{"compound": "AlNbMo4", "space_group": "P-3m1", "method": "optB86b-vdW", "density of states within about 0.2 eV of the Fermi energy [states/eV per atom]": 0.828}
{"compound": "tetragonal CuFr2F5", "space_group": "P4/mmm, no. 123", "method": "DFT (PBEsol)", "remark": "doubtful", "bulk elastic modulus [GPa]": 24}
{"compound": "tetragonal IrNbTa2", "space_group": "P4/mmm, no. 123", "method": "PET-OMat-S (machine-learned potential)", "volume [Å3/atom]": 17.1}
{"compound": "CaNi3ZnAl", "space_group": "P2/m", "system": "-1% uniaxial strain along [100]", "method": "BEEF-vdW", "density of states within about 0.2 eV of the Fermi energy [states/eV per atom]": 0.561, "E_strain [meV/atom]": 0.592, "uniaxial tensile stress (negative in compression) [GPa]": -1.238}
{"compound": "monoclinic GaCdNaTe3", "space_group": "Cm, no. 8", "method": "HSE06 hybrid DFT", "calculated band gap [eV]": 1.30}
{"compound": "orthorhombic Al3AgZr4", "space_group": "Pmmm, no. 47", "method": "HSE06 hybrid DFT", "calculated band gap [eV]": 0.00}
{"compound": "triclinic Cd2Zn3BeS4Se2", "space_group": "P1, no. 1", "method": "DFT (PBEsol)", "bulk elastic modulus [GPa]": 70}
{"compound": "InGaP2", "space_group": "C2/m", "method": "DFT (PBEsol)", "unit-cell parameter a [angstrom]": 6.407, "lattice parameter b [angstrom]": 3.716, "unit cell dimension c [angstrom]": 6.528, "mass density [g/cm³]": 5.574, "average nearest-neighbor distance ⟨dNN⟩ [angstrom]": 2.594, "mean bond length at the Ga site for 6-fold coordination [angstrom]": 2.558}
{"compound": "tetragonal ZnCuZr2", "space_group": "P4/mmm, no. 123", "method": "DFT (PBEsol)", "Debye temperature derived from elastic moduli [K]": 260.9}
{"compound": "tetragonal SnInAgTe4", "space_group": "I-4, no. 82", "method": "M06-HF", "calculated band gap [eV]": 5.92}
{"compound": "D03 GaFe3", "space_group": "Fm-3m, no. 225", "system": "+4.5% shear strain between [001] and [110]", "method": "r2SCAN meta-GGA", "lowest optical phonon frequency at Γ (imaginary shown as negative) [1/cm]": 187.1}
{"compound": "MgAg2SiS4", "space_group": "I-42m", "method": "DFT-LDA", "remark": "doubtful", "hole eff. mass (directional harmonic avg.) [m_0]": 0.524}
{"compound": "orthorhombic PbHg3S3Te", "space_group": "Pmn2_1, no. 31", "method": "HSE06 hybrid DFT", "volume [Å3/atom]": 29.3}
{"compound": "tetragonal RuZnCaSi2", "space_group": "I-4m2, no. 119", "method": "DFT (PBEsol)", "remark": "without LO-TO splitting", "highest Γ-point phonon frequency [1/cm]": 399}
{"compound": "orthorhombic Al5AgMoNb", "space_group": "Pmm2, no. 25", "method": "r2SCAN meta-GGA", "ΔEf [eV/atom]": -0.29}
{"compound": "orthorhombic MoZr3N4", "space_group": "Pmm2, no. 25", "method": "DFT (PBEsol)", "resistivity ρ at 300 K [μΩ cm]": 41.4}